Mg₂ZnTe₃ (space group Cc) / r2SCAN, Reuss's bound at 300 K / bulk modulus in the Reuss approximation at T = 300 K from the r2SCAN meta-GGA 40.0 GPa
Sc₂SbTe (space group P6₃/mmc) / r2SCAN+rVV10, Reuss's bound at 300 K / bulk modulus in the Reuss approximation at T = 300 K from the r2SCAN meta-GGA 68.0 GPa
La₃PbC (space group Pm-3m) / r2SCAN, Reuss's bound at 300 K / bulk modulus in the Reuss approximation at T = 300 K from the r2SCAN meta-GGA 61.8 GPa
Ti3InC2 (space group P63/mmc) / r2SCAN, Reuss's bound at 300 K / bulk modulus in the Reuss approximation at T = 300 K from the r2SCAN meta-GGA 153.2 GPa
fergusonite YNbO₄ / r2SCAN, Reuss's bound at 300 K / bulk modulus in the Reuss approximation at T = 300 K from the r2SCAN meta-GGA 138.5 GPa
Sc3AlSi2 (space group Cmcm) / r2SCAN, Reuss's bound at 300 K / bulk modulus in the Reuss approximation at T = 300 K from the r2SCAN meta-GGA 90.9 GPa
CrF₃ (space group R-3c) / r2SCAN, Reuss's bound at 300 K / bulk modulus in the Reuss approximation at T = 300 K from the r2SCAN meta-GGA 29.7 GPa; vs experiment: bulk modulus 29.2 GPa
SrIr₆B₄ (space group P6/mmm) / r2SCAN, Reuss's bound at 300 K / bulk modulus in the Reuss approximation at T = 300 K from the r2SCAN meta-GGA 219.4 GPa
La₃V₂N₆ (space group I4/mmm) / r2SCAN, Reuss's bound at 300 K / bulk modulus in the Reuss approximation at T = 300 K from the r2SCAN meta-GGA 155.0 GPa
TaNi₄Al₃ (space group Im-3m) / r2SCAN, Reuss's bound at 300 K / bulk modulus in the Reuss approximation at T = 300 K from the r2SCAN meta-GGA 181.2 GPa
rutile GeO₂ (space group P4₂/mnm) / r2SCAN, Reuss's bound at 300 K / bulk modulus in the Reuss approximation at T = 300 K from the r2SCAN meta-GGA 231.9 GPa; vs experiment: bulk modulus 265 GPa (rutile)
C15 CaNi₂ (space group Fd-3m) / r2SCAN, Reuss's bound at 300 K / bulk modulus in the Reuss approximation at T = 300 K from the r2SCAN meta-GGA 93.7 GPa